Simulation summary

At the r2SCAN+rVV10 level, CsSc(SeO3)2 (P63mc) shows a formation energy of -1.83 eV/atom.
According to r²SCAN, Ba2IBrF2 (P4mm) has a volume of 27.6 Å³/atom.
According to HSEsol, BaCuScTe3 (Cmcm) has a calculated band gap of 0.76 eV.
According to r2SCAN+rVV10, KGe3AsS5 (P1) has a density of 3.38 g/cm³ and a cohesive energy of 3.67 eV/atom.
According to r2SCAN+rVV10, K2Ca2OTe2 (I4/mmm) has a formation energy of -1.98 eV/atom.
According to r2SCAN+rVV10, manganese disulphide (P-3m1) has a lead of parallel spins with both orders on one structure of 0.0 meV per magnetic atom, a change of the lead of parallel spins for each 1% more volume of 0.01 meV per magnetic atom, an excess volume of parallel spins over the opposed order of 0.01 %, a size of the moments with parallel spins over that in the opposed order of 1.00, a size of the change in the lead of parallel spins for 1% more volume of 0.01 meV per magnetic atom and a size of the change of volume that would bring the two orders level of 4.0 %.
According to r²SCAN, Cs2TlFeF6 (Fm-3m) has a density of 5.43 g/cm³, an energy above competing phases of -17 meV/atom and a cohesive energy of 4.05 eV/atom.
At the PBEsol+DMFT at 600 K, paramagnetic level, orthorhombic perovskite CaCrO3 (double counting: following, kelvin: 600) shows a paramagnet's gap by DMFT of 0.0 eV, a mass enhancement by DMFT of 3.4, an electronic heat capacity coefficient γ by DMFT, per formula unit of 36.1 mJ/(mol K²), a paramagnet's largest lasting local moment along one axis by DMFT of 1.8 μB and a largest instantaneous local moment along one axis by DMFT of 2.30 μB.